Calculated properties

According to DFT-r2SCAN, TiGeSiO6 (space group #3) ((001) biaxial strain, ε = -3%) has a theoretical minimum vertical band gap of 4.824 eV.